DFT results

Crystal  Space group  Theory  Length of lattice vector a [Å]  c lattice constant [Å]  Theoretical density [g/cm3]  Mean distance to the closest neighbouring atom [Å]  Minimum atomic pair distance r_min [Å]  measured
α-quartz BeF2  P3121  r²SCAN  4.670  5.137  2.413  1.546  1.546  a = 4.733, c = 5.179 Å (α-quartz type); BeF2 (amorphous): density = 1.986 g/cm³ (298 K)